At the PBEsol level, LaAg2Si2 [I4/mmm, No. 139] shows an average DOS within approximately ±0.2 eV of the Fermi level of 0.258 states/eV per atom. According to BEEF-vdW, the La3Co2Ge4 (010) surface [C2/m, No. 12] (film 4.2 angstroms in thickness) has an average DOS within approximately ±0.2 eV of the Fermi level of 0.747 states/eV per atom. According to PBEsol, the V3Ru4Zn (11-20) surface [R-3m, No. 166] (film 8.4 angstroms in thickness) has an average DOS within approximately ±0.2 eV of the Fermi level of 0.813 states/eV per atom. At the HSE12 level, the MnNi2Al3 (110) surface [P4/mmm, No. 123] (film 7.9 angstroms in thickness) shows an average DOS within approximately ±0.2 eV of the Fermi level of 0.209 states/eV per atom, a spin polarization near the Fermi level of -5.31 % and a maximum local spin moment of 4.008 Bohr magnetons.